{"compound": "rhombohedral Ba3YbInS6", "space_group": "#167", "method": "r²SCAN+rVV10", "mean atomic volume [Å3/atom]": 26.2}
{"compound": "orthorhombic MnRuAs2", "space_group": "#31", "method": "r²SCAN", "distance between the nearest manganese and arsenic atoms [Å]": 2.43, "distance between the nearest ruthenium and arsenic atoms [Å]": 2.47}
{"compound": "tetragonal ordered NaGa0.5Al0.5O2", "space_group": "#82", "method": "r²SCAN", "electric field gradient Vzz at Ga [×10²¹ V/m²]": 2.16, "asymmetry parameter of the electric field gradient at Ga": 0.00, "magnitude of CQ(Ga) [MHz]": 8.94, "highest Ga NQR frequency [MHz]": 4.47, "electric field gradient Vzz at Al [×10²¹ V/m²]": 0.84, "asymmetry parameter of the electric field gradient at Al": 0.00}
{"compound": "trigonal Pa2CI2", "space_group": "#164", "method": "r²SCAN+rVV10", "ΔHf [eV per atom]": -0.82}
{"compound": "monoclinic ScZrC", "space_group": "#14", "method": "r²SCAN", "Sc 3d orbital occupancy per atom": 1.7, "occupied Sc 3d band centre relative to EF [eV]": -1.76, "Zr 4d orbital occupancy per atom": 2.9, "occupied Zr 4d band centre relative to EF [eV]": -2.10, "C 2p orbital occupancy per atom": 3.4, "occupied C 2p band centre relative to EF [eV]": -2.83}
{"compound": "HfMn6GaSn5", "space_group": "P-6m2", "method": "r²SCAN", "DOS at EF with SOC [per eV per atom]": 0.59}
{"compound": "orthorhombic Ag2In", "space_group": "#63", "method": "r²SCAN", "N(EF) [per eV per atom]": 0.27}
{"compound": "cubic Ca3Ga2Ge3O12", "space_group": "#230", "method": "r²SCAN", "electric field gradient Vzz at O [×10²¹ V/m²]": 10.4, "asymmetry parameter of the electric field gradient at O": 0.40, "magnitude of CQ(O) [MHz]": 6.44, "highest O NQR frequency [MHz]": 1.88}